First-principles data

r2SCAN+rVV10 predicts that the ligand transfer F* + AlCl(CH3)2 → Cl* + AlF(CH3)2, which hands Cl to a top Zn atom (originally bonded to 4 F and 1 O) on fluorinated (10-10)-oriented wurtzite ZnO, fluorine areal density 11.9×10¹⁴ cm⁻² (surface area of 1.34 nm² per cell) (remark: not checked against measurements; the surface is metastable, as it has a lower form) has an adsorption energy before reaction (negative if bound) of -2.04 eV, a reaction energy (from the separated reactants to the separated products) of -0.80 eV, a reaction energy (from the separated reactants to the adsorbed products, before desorption) of -2.62 eV and a desorption energy of the gaseous product of 1.82 eV.